Formula  System  Functional  Remark  Result
BH adsorbed on Mo(110) already carrying 8.0 O adatoms per square nanometre  surface cell area 1.12 nm²  r2SCAN+rVV10//rev-vdW-DF2  the same calculation in rev-vdW-DF2 missed its lab check on clean surfaces  formation energy with BH₃(g) and H₂(g) as reference states -1.26 eV; adsorption energy relative to that on the clean surface (positive = destabilized) 0.55 eV
hydroxylated tetragonal SrTiO3(001), SrO-ended, with 3.3 OH that bridge two Sr and 3.3 lattice OH per nm²  etch step *Sr + *OH + HF(g) + H2O(g) → *Sr-F + H2O(g) + H2O(g) (HF turning OH into H2O, with H2O as the proton's relay, with its F going to Sr), 1.21 nm² cell  HSE06-D3(BJ)//r2SCAN+rVV10  not checked against measurements; a higher saddle may lie on the way; the saddle covers only a later part of the step; the saddle covers only part of the step; the saddle may be that of another motion; the surface is metastable, as it has a lower form  activation energy of the reverse reaction, measured from the adsorbed products 0.01 eV
the aqueous equilibrium [Cu(H2O)4]⁺ + C6H15NO3 ⇌ [Cu(C6H15NO3)(H2O)]⁺ + 3 H2O  ligand, in any protonation state: triethanolamine  ωB97M-V/SMD//B3LYP-D4 with no outer waters  this method missed its lab check; the method's mean absolute error on like measurements is 8.1 log units  log10 K_assoc at T = 25 °C 7.9; standard Gibbs free energy of reaction at 25 °C -45.1 kJ/mol
hydroxylated (1̄11) surface of monoclinic HfO₂ with 2.3 terminal and 2.3 bridging OH groups per nm²  surface Hf atom (bonded to 6 O, and to C of the adsorbate; 1.9 Å below the adsorbate-free surface's top heavy atom) beside intact adsorbed GaEt3, surface concentration Γ = 0.76 nm⁻²  PBEsol ΔSCF on r2SCAN+rVV10 geometries  its lab check passed, but had no case like this; less sure for a transition metal in a compound  ΔE_B(Hf 4f7/2) relative to the substrate line 0.12 eV
free pair of neutral oxygen and cobalt atoms  oxygen projectile, cobalt target at rest, energies in the laboratory system, classical scattering by the repulsive branch of the lowest state identified  scalar-relativistic r2SCAN  not checked against measurements  nuclear stopping cross section at 127 eV 84.1 eV Å²; nuclear stopping cross section at 381 eV 148 eV Å²; nuclear stopping cross section at 1271 eV 251 eV Å²; nuclear stopping cross section at 3814 eV 330 eV Å²
low-density amorphous InGaZnO₄ (5.24 g/cm³) with one O atom replaced by Cl  O site, d(O–Zn) = 1.99, 2.00 Å and d(O–In) = 2.05, 2.16 Å in the defect-free cell, E_F = E_CBM, chemical potentials from ½Cl₂ and ½O₂  DD-PBE0  a learned potential made the glass; not checked against measurements; one site in one model; includes a lasting rearrangement of the glass  E_form, charge state +1 1.85 eV
the gas-phase dissociative electron attachment e⁻ + WClBr → WBr + Cl⁻  -  r2SCAN-D4//ωB97X-D3(BJ)  not checked against measurements; a ground state's spin is unsure  thermochemical threshold at 0 K 0.98 eV
Ge(001) 2×1 surface with the first layer replaced by Si, without co-adsorbates  reaction H* + H* → H2(g) (recombinative desorption) at the two atoms of one dimer (Si-H and Si-H), 2.56 nm² surface cell  HSE06-D3(BJ)//r2SCAN+rVV10  not checked against measurements  overall reaction energy, products separated 2.05 eV; surface reaction energy excluding product desorption 1.97 eV; energy of desorption of the gaseous product 0.08 eV